{"compound": "α-cristobalite SiO2(101) with 4.9 Q³ silanols/nm²", "system": "C atom (in C4H10AlO4; bonded to 2 H, O and Al) of the adsorbed product of the step O-AlMe(OiPr)* + O3 → O-Al(OiPr)(CH2-OOOH)* (earlier: AlMe2(OiPr) monomer binds at O-H and loses Me as CH4), surface coverage 0.61 nm⁻²", "method": "r²SCAN ΔSCF on r²SCAN+rVV10 geometries", "remark": "not checked against measurements; the product may have lower forms", "core-level C 1s binding-energy shift (relative to C bonded to 3 H and Al in gaseous AlMe2(OiPr)) [eV]": 1.49, "initial-state part of the C 1s shift (relative to C bonded to 3 H and Al in gaseous AlMe2(OiPr)) [eV]": 2.24, "final-state (screening) part of the C 1s shift (relative to C bonded to 3 H and Al in gaseous AlMe2(OiPr)) [eV]": -0.75}